TiGeSi (Fdd2) | optB88-vdW | heat of formation: -0.3 eV/atom
Ba3HfTi2O9 (Pmm2), +1.6% biaxial strain in the (001) plane | MACE-MPA-0 (machine-learned potential) | strain energy per atom: 6.421 meV per atom | average of the two in-plane principal stresses (tension taken as positive): 4.505 GPa
MoSeTe (P-6m2), +2.4% biaxial strain in the (0001) plane | LDA | calculated E<sub>g</sub> (direct): 0.392 eV
ferroelectric LiNbO<sub>3</sub> (R3c) | PBEsol | hole conductivity effective mass (directional harmonic mean): 1.853 m_e